Computed values

1. intermetallic Ru2Ni3Cu2 (R-3m, #166): optB88-vdW density of states within about 0.4 eV of the Fermi level 1.192 states/eV per atom, spin polarisation near the Fermi level -35.56 %, largest spin moment on one atom 0.633 μB
2. ordered Ga0.5Al0.5Sb(100) surface (Pmn21, #31), film 17.3 angstroms in thickness: MS1 (remark: doubtful: it includes the strain energy of another functional's geometry) surface energy 0.5 J/m²
3. vanadium diselenide, I substituting for Se (I(Se)) in a sheet, 1 out of 24: EV93 (remark: doubtful) work function 4.6 eV
4. Zn2PBr (P-4m2), S substituting for Br, 1 in 8: PET-OMat-S (machine-learned potential) substitution energy 0.2 eV
5. scandium zinc aluminum silicide (Sc3ZnAl3Si2) (P-62m, #189): DFT-PBEsol density of states within about 0.2 eV of the Fermi level 0.531 states/eV per atom, shear modulus (Hill average) 64.00 GPa, Young's modulus (Hill average) 158.4 GPa, elastic constant C11 177.2 GPa, elastic constant C12 65.18 GPa, elastic constant C13 62.89 GPa
6. BaAg2Sb2 (P4/nmm), (110) surface, 7.2 Å film: r²SCAN+SOC calculated band gap 0.0 eV
7. thallium monotelluride (C2/c, #15), Cd substituting for Tl (Cd(Tl)), 1 out of 16: DFT-r2SCAN lattice constant a 14.77 Å, lattice constant b 13.09 Å, lattice constant c 6.212 Å, mean distance from the doped site to its 10 nearest neighbours 3.506 Å, change in volume per atom 0.954 %
8. pentatungsten trisilicide (C2/c, #15), Ag substituting for W (Ag(W)) (15-fold site), 1 out of 20: HSE12s density of states within about 0.4 eV of the Fermi level 0.419 states/eV per atom